Crystal, Case, Method, Remark, Result
bare (100) face of TiN, "surface Ti atom (bonded to 5 N, and to N of the adsorbate; 0.2 Å above the adsorbate-free surface's top heavy atom) beside the adsorbed product of the step Zr(NEtMe)4 → Zr(NEtMe)3* + NEtMe*, coverage 0.86 per nm²", PBEsol ΔSCF on r2SCAN+rVV10 geometries, "its lab check passed, but had no case like this; its calibration, in a metal, may not carry over; the product may have lower forms", "Ti 2p3/2 binding energy (referenced to the Fermi level, calibrated to one measured line) 455.17 eV"
clean C54-TiSi₂(001), "surface Ti atom (bonded to 8 Si, and to Cl of the adsorbate; 0.1 Å above the adsorbate-free surface's top heavy atom; one of 2 alike) beside reacted SnCl4 (split into Cl2Sn (on Si and Ti) and 2 × Cl (on Ti)), coverage 0.64 per nm²", r2SCAN ΔSCF on r2SCAN+rVV10 geometries, "its lab check passed, but had no case like this; the thin slab distorts; the surface is metastable, as it has a lower form; its calibration, in a metal, may not carry over; other products may be lower", "Ti 2p3/2 binding energy (referenced to the Fermi level, calibrated to one measured line) 454.26 eV"
hydroxylated anatase TiO₂(001) surface (4.7 terminal OH/nm²), "Ti atom (in I2Ti; bonded to 2 I, and to 2 O of the surface) of the adsorbed product of the step O-H* + O-TiI3* → (O)2TiI2* + HI (earlier: TiI4 binds at O-H and loses I as HI), coverage 0.78 per nm²", HSE06 ΔSCF on r2SCAN+rVV10 geometries, "its lab check passed, but had no case like this; the real surface's full reconstruction is left out; its calibration, in a metal, may not carry over; the product may have lower forms; less sure for a transition metal in a compound", BE(Ti 2p3/2) relative to E_vac of the surface prior to adsorption (single-line experimental calibration) 462.60 eV
amorphous HfO₂ capacitor with TiN(001) electrodes, Ti atom (bonded to 1 H at 1.77 Å and 6 N at 2.11 to 2.17 Å; bonded to the added H; 2.1 Å into the electrode from the electrode's outer plane) at interstitial H (3.2 Å into the electrode from the electrode's outer plane) in a stack, PBEsol ΔSCF on r2SCAN geometries, "atoms' shifts narrowly missed their lab check; one small model of the interface; the stack has a lower, rebuilt form", "Ti 2p3/2 BE (vs. EF, calibrated to one measured line) 455.42 eV; EB(Ti 2p) − mean EB(Ti 2p, defect-free electrode interior) -0.19 eV; initial-state part of ΔEB(Ti 2p) w.r.t. the mean EB of interior electrode sites with the defect absent -0.17 eV; Ti 2p final-state shift vs. the mean peak position in the electrode interior in the absence of the defect -0.02 eV"